First-principles data

With DFT (r2SCAN), we obtain for a (001)-oriented tetragonal Ir5Ga4Sn2 surface in P4/mmm a surface energy per unit area of 0.0 J/m^2.

With DFT (r2SCAN), we obtain for a (02-21)-oriented rhombohedral GaAcO3 surface in R-3c a surface energy per unit area of 1.4 J/m^2.

With r2SCAN+rVV10, we obtain for the (105) surface of BiOBr2 in I4/mmm a surface energy per unit area of 0.3 J/m^2.

Calculations on a (21-30)-oriented hexagonal La3Mg3Ni2Au surface in P-62m (ISPIN = 1) with DFT (r2SCAN) yield a surface energy per unit area of 0.9 J/m^2.

Calculations on a (10-11)-oriented rhombohedral Cs2Cu5Au12 surface in R-3m with DFT-PBE yield a surface energy per unit area of 0.4 J/m^2.

With DFT (r2SCAN), we obtain for a (0001)-oriented trigonal Pb2Bi2Te5 surface in P-3m1 a surface energy per unit area of 0.1 J/m^2.

With DFT-PBE, we obtain for the (101) surface of Ni2B2O in I4/mmm (no spin) a surface energy per unit area of 1.4 J/m^2.

Calculations on a (11-20)-oriented hexagonal AcS surface in P-6m2 with r2SCAN+rVV10 yield a surface energy per unit area of 1.0 J/m^2.

Calculations on the (111) surface of RhIn2 in Fddd with DFT (r2SCAN) yield a surface energy per unit area of 0.9 J/m^2.

Calculations on a (101)-oriented tetragonal ZrTiO4 surface in I-4m2 with DFT (r2SCAN) yield a surface energy per unit area of 0.8 J/m^2.

With DFT (r2SCAN), we obtain for the (100) surface of rock-salt BaO in Fm-3m a surface energy per unit area of 0.4 J/m^2.

With DFT (r2SCAN), we obtain for the (221) surface of Pr2Ni2In in P4/mbm (no spin) a surface energy per unit area of 1.1 J/m^2.

Calculations on a (113)-oriented tetragonal Zr2Ir9Pt4Al5 surface in P4/mmm with DFT (r2SCAN) yield a surface energy per unit area of 2.4 J/m^2.

Calculations on a (001)-oriented tetragonal Hg5In5Sb6Te4 surface in P-4m2 with DFT-PBE yield a surface energy per unit area of 0.1 J/m^2.

With DFT-PBE, we obtain for a (110)-oriented cubic Li2PtAl surface in F-43m a surface energy per unit area of 1.0 J/m^2.

With DFT (r2SCAN), we obtain for a (0001)-oriented hexagonal WPt2 surface in P6_3/mmc a surface energy per unit area of 1.5 J/m^2.